{"formula": "GaIn2N3", "sg": "P3m1", "xc": "GFN1-xTB (tight binding)", "volume [Å³ per atom]": 15.7}
{"formula": "ZnLi2SiS2Se2", "sg": "C2", "xc": "MACE-MPA-0 (machine-learned potential)", "bulk modulus [GPa]": 40}